Simulation summary

B2GP-PLYP-D3(BJ)//ωB97X-D3(BJ) run on electron-impact fragmentation of CF3OCH3 gas into the cation CH3OCF2⁺ and the atomic anion F⁻, parent molecule: methyl trifluoromethyl ether (remark: not checked against measurements) finished: thermochemical threshold energy at 0 K = 9.19 eV
transition-state theory on optB88-vdW//r²SCAN+rVV10 run on bare W(110), reaction [C2H5S]* + HfCl4 → Cl* + [C2H5S]HfCl3* at a full inhibitor layer of ethanethiol (bound by EtSH → C2H5S* + ½ H2; 6.1 per nm²), less one molecule per cell,, 1.48 nm² cell, gas at 10 Pa (remark: not checked against measurements; from a constrained structure, not a true saddle; the top may be a constrained point on the way into the layer; with estimated vibrations) finished: log10 of the rate constant of the reaction from the adsorbed state in s⁻¹ (250 °C) = 7.0
r²SCAN+rVV10 run on methylated a-SiO2 slab modeling SiOCH, bearing 2.8 Si-CH3 groups and 1.4 OH groups per nm², reaction O-H* + RuCp2 → O-Ru(C5H5)* + CpH (RuCp2 = bis(cyclopentadienyl)ruthenium) at a full inhibitor layer of butylphosphonic acid (bound by BuPO3H2 + OH* → PC4H10O3* + H2O; 0.7 per nm²), 1.45 nm² cell (remark: one patch of a glass that a learned potential made; the slab may have a lower form) finished: Bader charge of the reacting O atom at the transition state = -1.43 e, Bader charge of the reacting H atom at the transition state = 0.42 e, Bader charge of the reacting Ru atom at the transition state = 0.82 e, Bader charge of the reacting C atom at the transition state = -0.17 e
HSE06 on r²SCAN geometries run on β-Ga2O3:Ce (C2/m) with [Ce] = 3.2×10²¹ cm⁻³ (8.33% of the Ga sites), periodic array of neutral dopants, site beside 6 O, at the undoped r2SCAN lattice, no spin-orbit coupling (remark: not checked against measurements) finished: shift of the conduction band edge on doping (aligned at the host's cores) = 0.311 eV, spectral weight kept by the conduction band edge = 82 %, share of the conduction band edge on Ce = 1.8 %, spin splitting of the conduction band edge (minority minus majority) = -0.002 eV
HSE06 on r²SCAN+rVV10 geometries run on tetragonal (P42/nmc) Hf0.5Zr0.5O2 with Ga on 6.25% of the cation sites and Ta on 6.25% of the cation sites, stress-free, one quasi-random Hf14Zr14Ga2Ta2O64 cell (remark: not checked against measurements) finished: highest filled level relative to the polar Pca21 phase's (aligned at the anions) = -0.09 eV, lowest empty level relative to the polar Pca21 phase's (aligned at the anions) = -0.06 eV
rev-vdW-DF2 run on dissociation of adsorbed Al(CH2CHCH2)I into adsorbed Al(CH2CHCH2) and I on the Al/Rh-terminated RhAl(110) surface (remark: this method missed its lab check; DFT didn't follow the whole path) finished: activation barrier from the adsorbed reactant = 0.10 eV
r²SCAN-D4/SMD//B3LYP-D4 run on the aqueous cleavage of the Ge-O bond of Ge(OH)F2-OGe(OH)3 (a cluster model of GeO2) by HF, 3 further explicit waters, etchant at 1 mol/L, an alternative to the lowest path found, associative path (remark: this method missed its lab check) finished: Gibbs energy barrier at 25 °C (largest rise from the reactants or any minimum reached first) = 42.0 kJ/mol
rev-vdW-DF2 run on TMIn precursor adsorbed on a bare (110)-oriented NiAl substrate, coverage 1.08 per nm², reacted: split into InC2H6 (on Al and Ni) and CH3 (on Al and Ni), 1 In-C bond opened (remark: the same calculation in r2SCAN+rVV10 missed its lab check) finished: reactive adsorption energy from the gas (negative if exothermic) = -1.54 eV
r²SCAN-D4/SMD//B3LYP-D4 with no outer waters and a literature proton hydration energy run on acid dissociation [As(OH)3] ⇌ [AsO(OH)2]⁻ + H⁺ in water (remark: the same calculation in ωB97M-V/SMD missed its lab check; the method's mean absolute error on like measurements is 4.0 log units) finished: pKa at 25 °C = 14.3
RPBE//r²SCAN+rVV10 run on fluorinated anatase TiO2(101), with 10.3 F per nm², reaction Ti* + 4 F* + 2 Hhfac(g) → Ti vacancy + TiF2(hfac)2(g) + 2 HF(g) at a top Ti atom (originally bonded to 4 O and 2 F), 1.16 nm² cell (remark: r2SCAN+rVV10 missed its lab check on which materials etch) finished: overall reaction energy per atom removed = 1.98 eV
transition-state theory on optB88-vdW//r²SCAN+rVV10 run on bare Ru(0001), reaction AlH3(NMe3) → AlH2(NMe3)* + H* (AlH3(NMe3) = trihydrido(trimethylamine)aluminium) at a full inhibitor layer of aniline (bound by aniline → C6H6N* + ½ H2; 1.9 per nm²), less one molecule per cell,, 1.57 nm² cell, gas at 10 Pa (remark: not checked against measurements; assumes that the H is carried off; with estimated vibrations) finished: log10 of the net rate per site in s⁻¹, ignoring competing reactions (150 °C) = 4.4, log10 of the net rate per site in s⁻¹, ignoring competing reactions (250 °C) = 4.4, log10 of the net rate per site in s⁻¹, ignoring competing reactions (350 °C) = 4.3
harmonic transition-state theory on optB88-vdW//rev-vdW-DF2 run on cleavage of chlorine from surface-bound Al(C2H5)Cl, with Al(C2H5) and Cl both staying adsorbed, on θ-CuAl2(001) terminated by aluminum (remark: the same calculation in rev-vdW-DF2 missed its lab check on barriers) finished: log10 of the forward rate constant in s⁻¹ (200 °C) = 8.3, log10 of the forward rate constant in s⁻¹ (300 °C) = 9.2, log10 of the forward rate constant in s⁻¹ (400 °C) = 9.8, log10 of the backward rate constant in s⁻¹ (300 °C, per site at unit coverages) = 11.0
HSE06-D3//r²SCAN+rVV10 run on B2H6 adsorbed on 4H-SiC(0001) with monolayer OH termination of the top Si atoms, coverage 1.02 per nm², intact (remark: not checked against measurements; an idealized termination) finished: adsorption energy (negative if bound) = -0.26 eV
RPBE-D3//r²SCAN+rVV10 run on NO on the 2×1 reconstructed Si(100) surface terminated by one Cl per dimer atom, coverage 0.85 per nm², reacted: its N on 2 Si, its O on 1 Si, inserted into a surface bond, and in the surface 2 Si-Si bonds opened (remark: not checked against measurements; other products may be lower) finished: reactive adsorption energy from the gas (negative if exothermic) = -0.72 eV
RPBE//rev-vdW-DF2 run on decomposition step of surface-bound cyclic CH2CH2CH2CH2CHCH to cyclic CH2CH2CH2CHCHCH plus adsorbed H on Mo(321) (remark: not checked against measurements) finished: reaction energy (each species adsorbed separately) = -0.71 eV
harmonic transition-state theory on RPBE//rev-vdW-DF2 run on reaction Cu(cod)* + O* → Cu(cyclo[CH2CH2CHCHCH2CHCHCH])* + OH* on Cu(111), cod: 1,5-cyclooctadiene finished: log10 of the backward rate constant in s⁻¹ (300 °C, per site at unit coverages) = 9.5